Zn2BO4H (P2_1, monoclinic) by r2SCAN+rVV10 -> crystallographic density D_x 3.86 g/cm³, energy above the convex hull of competing phases 26 meV/atom, atomization energy per atom 4.78 eV atom⁻¹
barium triselenide (BaSe3) (P-42_1m, tetragonal) by DFT (r2SCAN) -> crystallographic density D_x 5.36 g/cm³, energy above the convex hull of competing phases -20 meV/atom, atomization energy per atom 3.65 eV atom⁻¹ [expt.: density 5.52 g/cm³ (BaS3 type, X-ray powder diffraction)]